Formula	Space group	Case	Method	Remark	Surface energy [J/m^2]
tetragonal LuRu₄Sn₂V	P4/mmm	(111)-oriented surface	DFT (r2SCAN)	-	2.13
orthorhombic LaO₃	Cmcm	(010)-oriented surface	DFT (r2SCAN)	-	0.32
tetragonal Co₄GeMn₃	P4/mmm	(100)-oriented surface	DFT (r2SCAN)	-	2.22
tetragonal ordered Ba₀.₅Sr₀.₅TiO₃	P4/mmm	(001)-oriented surface	DFT (r2SCAN)	-	1.11
tetragonal O₆TcTe₂	P4̄2₁m	(001)-oriented surface	DFT (r2SCAN)	may be polar	0.79
Zn2SbAs	P212121	(111) surface	r2SCAN+rVV10	-	0.60
orthorhombic AsFeGe₂Ni₂	Pnma	(301)-oriented surface	DFT (r2SCAN)	-	1.28
tetragonal Cs₄N₆Pt	I4̄2d	(103)-oriented surface	r2SCAN+rVV10	-	0.27